Calculated properties

At the DFT-PBE level, Rh4YLiB4 [F222] shows a formation energy per atom of -0.54 eV per atom.

At the DFT-r2SCAN level, Np2CsO7 [Pc] shows a formation energy per atom of -2.73 eV per atom.

At the DFT-r2SCAN level, Cs3N3Se [P-421m] shows a formation energy per atom of -0.64 eV per atom.

At the DFT-r2SCAN level, KPt2Te3 [R-3m] shows a formation energy per atom of -0.69 eV per atom.

At the DFT-r2SCAN level, LaRb2CsF6 [R3] shows a formation energy per atom of -3.51 eV per atom.

At the r2SCAN+U level, AlFeF6 [Fm-3m] shows a formation energy per atom of -3.24 eV per atom.

At the DFT-PBE level, PdBiSe [P213] shows a formation energy per atom of -0.37 eV per atom.

According to DFT-r2SCAN, Pd2ZrSc [Fm-3m] has a formation energy per atom of -0.74 eV per atom.

According to r2SCAN+rVV10, CdCsSb [P-6m2] has a formation energy per atom of -0.51 eV per atom.

According to DFT-r2SCAN, InCr3V2S8 [Cm] has a formation energy per atom of -1.03 eV per atom.

At the DFT-r2SCAN level, MnPd2Ge [P63/mmc] shows a formation energy per atom of -0.39 eV per atom.

At the r2SCAN+rVV10 level, BiAgP2Se6 [R-3] shows a formation energy per atom of -0.24 eV per atom.

According to DFT-r2SCAN, bcc chromium has a formation energy per atom of 0.00 eV per atom.

According to r2SCAN+U, ZrCoBr6 [P-31c] has a formation energy per atom of -1.27 eV per atom.

At the DFT-r2SCAN level, PbBaRaO4 [P4/mmm] shows a formation energy per atom of -2.17 eV per atom.

At the DFT-r2SCAN level, Be5Fe [F-43m] (NM calculation) shows a formation energy per atom of 0.03 eV per atom.

At the DFT-r2SCAN level, EuLi2SiS4 [I-42m] shows a formation energy per atom of -1.56 eV per atom.

At the DFT-r2SCAN level, Fe2SrBaO5 [Immm] shows a formation energy per atom of -2.26 eV per atom.

According to DFT-r2SCAN, Ca2SiB7 [Cmmm] has a formation energy per atom of -0.40 eV per atom.

At the r2SCAN+U level, FeMnLiF6 [R3] shows a formation energy per atom of -2.87 eV per atom.

At the DFT-r2SCAN level, CsBiF6 (cesium hexafluorobismuthate) [F-43m] shows a formation energy per atom of -2.36 eV per atom.

At the DFT-r2SCAN level, NbPd3Hg2Se6 [P-3m1] shows a formation energy per atom of -0.45 eV per atom.

At the r2SCAN+U level, Cs2RbCoF6 [Fm-3m] shows a formation energy per atom of -2.75 eV per atom.

According to DFT-r2SCAN, AlCoSi [P4mm] has a formation energy per atom of -0.34 eV per atom.